DFT results

HSE06 predicts that Mn3 Nb2 Pd1 (P63/mmc, No. 194) has a near-Fermi-level density of states (DOS, window half-width ≈ 0.4 eV) of 0.649 states/eV per atom. HSE12 gives Mo3 Te8 Ti1 (Pmm2, No. 25) a near-Fermi-level density of states (DOS, window half-width ≈ 0.4 eV) of 0.275 states/eV per atom.